DFT results

La2RhAl4Ge2 (space group C2/m, monoclinic), neutral La antisite on the Al site, periodic cell with 36 atoms | HSE06 | density of states within about 0.4 eV of the Fermi level 0.322 states/eV per atom
Nb5Mo4Fe (space group P4/mmm, tetragonal), (1 0 1) slab, film thickness 9.3 Å | r²SCAN | spin polarisation near the Fermi level -8.13 %
Ti2TaNi2Al5 (space group P4/mbm, tetragonal), (1 0 1) slab, film thickness 5.3 Å | PBEsol+DMFT | largest lasting moment of a d shell in the paramagnet 0.215 μB | largest instantaneous moment of a d shell 1.663 μB | mass enhancement of the quasiparticles 1.143
fluorite-type PtSn2 (space group Fm-3m), Ti substituting for Sn, 1 in 16 | WC | density of states within about 0.4 eV of the Fermi level 0.393 states/eV per atom
AlB6N4P3 (space group R3m, rhombohedral), substitutional Ge impurity at the B site (site 2 of 6), Ge doping level: 5.56% | r²SCAN | lattice constant a 2.964 Å | lattice constant c 51.59 Å | mean distance from the doped site to its nearest neighbour 1.855 Å | change in volume per atom 2.798 %
TaNbAsP (space group Cm, monoclinic), (0 1 0) slab, film thickness 5.1 Å | PBEsol | surface energy 2.8 J/m2
Ir3NiSi2 (space group P-4m2, tetragonal), neutral Ir monovacancy (site 3 of 3), 24-site supercell, all Δμ = 0 relative to the elemental phases | LDA (remark: doubtful: it includes the strain energy of another functional's geometry) | defect formation energy 2.1 eV
Ga6AlAs7 (space group I-4m2) | PBEsol | computed widest gap near the Fermi level 0.596 eV | computed gap between filled and empty levels 0.596 eV
NaBa2Ta3O9 (space group P-3m1, trigonal) | r²SCAN | density of states within about 0.4 eV of the Fermi level 0.196 states/eV per atom
Ti3AlO (space group Cmcm, orthorhombic) | PBEsol | lowest optical phonon at the zone centre (negative if imaginary) 140.0 cm⁻¹
Ca3V2O8 (space group C2/m, monoclinic), substitutional Te impurity at the vanadium site, 1 in every 8 substituted | GAM | net spin moment of the cell 0.998 μB | largest spin moment on one atom 0.293 μB
Ni8Al (space group I4/mmm, tetragonal) | PBEsol | net moment 0.3 μB/atom